DFT results

| Crystal | Space group | Functional | Remark | Excess enthalpy over a mechanical mixture of Pmn21 HfZrSiGe and Pmn21 HfScSiGe [meV atom⁻¹] |
|---|---|---|---|---|
| monoclinic Hf<sub>4</sub>ZrSc<sub>3</sub>Si<sub>4</sub>Ge<sub>4</sub> | Cm | LDA | doubtful: it includes the strain energy of another functional's geometry | 0.062 |